Calculated properties

Compound, Symmetry, Case, Theory, Remark, Result
"SiCl₄ + GeH₂ → GeH₂ClSiCl₃ (insertion, gas phase)", -, -, PW6B95-D3(BJ)//ωB97X-D3(BJ), the same calculation in ωB97M-V missed its lab check on activation energies, enthalpic barrier at 298 K from infinitely separated reactants along the singlet reaction path 0.1 kJ/mol
polar orthorhombic HfO₂, "Pca2₁, orthorhombic", "titanium dopant on a hafnium site neighboring hydrogen at an interstitial site, charge -3, spin 1, about C1 symmetry, nucleus: Ti with 7 O at 2.18 to 2.41 Å, part of the defect and with the most spin", r2SCAN on HSE06 geometries, the electron may be partly the host's own, spin-up minus spin-down electron count in the atom's Voronoi cell 1.609 electrons